Crystal & Space group & Method & Density [g/cm³] & Energy above competing phases [meV/atom] \\
\hline
Ca$_2$Ti$_5$O$_9$ & P1, No. 1 & r²SCAN+U & 4.33 & 25 \\
Er$_6$NiI$_{10}$ & P$\bar{1}$, No. 2 & r²SCAN+rVV10 & 6.44 & -14 \\